Simulation summary

r2SCAN with a full core hole run on a-InGaZnO₄ obtained at a quenching rate of 3 K ps⁻¹, O atom (neighbours Ga at 1.79 Å (which has 4 O), Ga at 1.84 Å (4 O), In at 2.23 Å (6 O)), pristine, quenched model 5, 1 eV broadening, energies calibrated against the measured ZnO peak (remark: not checked against measurements; a learned potential made the glass) finished: peak cross-section of the O K-edge absorption (1st of 3 peaks) = 0.82 Mb, peak cross-section of the O K-edge absorption (2nd of 3 peaks) = 0.98 Mb, peak cross-section of the O K-edge absorption (3rd of 3 peaks) = 0.35 Mb